Calculated properties

N12 predicts that La3RuTe (C2/m) has a calculated energy band gap of 0.0 eV.

hybrid DFT (HSE06) predicts that a Te(As) center (site 2 of 3) in Ga₄Al₂PAs₅ (No. 146) (on 1 of 20 sublattice sites) has a calculated largest spacing between adjacent energy levels near the Fermi level of 1.594 eV and a calculated gap between the highest occupied and lowest unoccupied levels of 0.000 eV.